Q: What does B3LYP-D4/C-PCM give for the third intermediate in the aqueous cleavage of the Ge-O bond of Ge(OH)F2-OSiH3 (a cluster model of SiGe's oxide) by H3PO4 (3 further explicit waters, etchant at 1 mol/L, associative path; at this point: adduct)?
A: The internuclear distance of the scissile Ge–O bond to the leaving group is 1.973 Å.

Task: estimate the B3LYP-D4/C-PCM result for the first intermediate in the aqueous cleavage of the Ge-O bond of Ge(OH)3-OSiH3 (a cluster model of SiGe's oxide) by water (2 further explicit waters, in pure water, associative path; at this point: adduct).
Answer: internuclear distance of the scissile Ge–O bond to the leaving group 1.833 Å